DFT results

Within rev-vdW-DF2, the reaction WCl* → W* + Cl* on Si-terminated tetragonal WSi2(112) is found to have a W-Cl distance in the transition state (breaking bond) of 3.04 Å, a magnitude of the transition state's imaginary frequency (rigid slab) of 100 cm-1, a net Bader charge on the adsorbate in the transition state of -0.52 e and a zero-point correction to the forward barrier of -0.01 eV.
Within rev-vdW-DF2, the Cl-transfer step from adsorbed WCl4 to the W(110) surface, WCl4* → WCl3* + Cl* (remark: further bonds break past the saddle) is found to have a W-Cl distance in the transition state (breaking bond) of 2.79 Å, a magnitude of the transition state's imaginary frequency (rigid slab) of 79 cm-1, a net Bader charge on the adsorbate in the transition state of -1.52 e and a zero-point correction to the forward barrier of -0.01 eV.